Calculations on holes in half-Heusler MgAgSb with HSE06+SOC yield a thermoelectric power (TEP) at 600 K with doping of 1e+18 per cubic centimetre of -1 uV/K, a thermoelectric power (TEP) at 600 K with doping of 1e+19 per cubic centimetre of -1 uV/K, a thermoelectric power (TEP) at 600 K with doping of 1e+20 per cubic centimetre of 1 uV/K and a thermoelectric power (TEP) at 600 K with doping of 1e+21 per cubic centimetre of 13 uV/K.